the thallium chloride Tl4Cl7 [No. 166] (at 4 GPa) was studied in GGA-PBEsol, where its calculated band gap equals 1.40 eV.
Pb2SiGeN4 [No. 156] (+2% biaxial strain in the (0001) plane, other dimensions held) was studied in HSE06@PBE, where its calculated band gap equals 1.32 eV.
Within PW91, ScAlN2 [P4/mmm] (on the lattice of ScGaN2) is found to have a calculated band gap of 0.87 eV.
SrCaNb2O6 [Fm-3m] (on the lattice of SrCaTi2O6) was studied in GGA-PBEsol, where its calculated band gap equals 0.00 eV.